First-principles data

At the HSE06 hybrid DFT level, TiV2N [P4/nmm, #129] shows a formation energy of -0.99 eV/atom.